Crystal; System; Method; Remark; Result
H-terminated Ru(0001) with one H atom in every fcc hollow; reaction HfCp(NMe2)3 → Hf(NMe2)3* + C5H5* (HfCp(NMe2)3 = (cyclopentadienyl)tris(dimethylamido)hafnium), surface cell area 1.01 nm²; optB88-vdW//r²SCAN+rVV10; "r2SCAN+rVV10 missed its lab check on barriers; crowded by its periodic images"; transition-state energy referenced to the reactants at infinite separation 0.73 eV
pristine W(110); "reaction [C5H4N]* + Ru(EtCp)2 → EtCp* + [C5H4N]Ru(EtCp)* (Ru(EtCp)2 = bis(ethylcyclopentadienyl)ruthenium) at a full inhibitor layer of pyridine (bound by pyridine → C5H4N* + ½ H2; 4.7 per nm²), surface cell area 1.48 nm²"; r²SCAN+rVV10; "not checked against measurements; from a constrained structure, not a true saddle"; "transition-state energy referenced to the reactants at infinite separation 5.10 eV; activation barrier relative to the adsorbed state 5.86 eV"
a-Al2O3 (7.2 OH/nm²); "reaction O-H* + MoCl5 → O-MoCl4* + HCl at a full inhibitor layer of ethanol (bound by EtOH + OH* → C2H5O* + H2O; 5.4 per nm²), less one molecule per cell,, surface cell area 1.11 nm²"; HSE06-D3(BJ)//r²SCAN+rVV10; "not checked against measurements; from a constrained structure, not a true saddle; one patch of a glass that a learned potential made; the slab has a lower form"; "transition-state energy referenced to the reactants at infinite separation 0.87 eV; activation barrier relative to the adsorbed state 1.83 eV; increase in TS energy caused by the inhibitor, relative to the uninhibited surface, each at its best site 2.31 eV"
a-HfO2 (6.7 OH/nm²); "reaction HfCl4 → HfCl3* + Cl* at a full inhibitor layer of iodoethane (bound by EtI → C2H5* + I*; 1.7 per nm²), less one molecule per cell,, surface cell area 1.19 nm²"; ωB97M-V//r²SCAN+rVV10; "not checked against measurements; one patch of a glass that a learned potential made"; "transition-state energy referenced to the reactants at infinite separation -1.30 eV; activation barrier relative to the adsorbed state 1.37 eV; increase in TS energy caused by the inhibitor, relative to the uninhibited surface, each at its best site 1.25 eV; energy change of reaction from isolated reactants to adsorbed products -1.41 eV"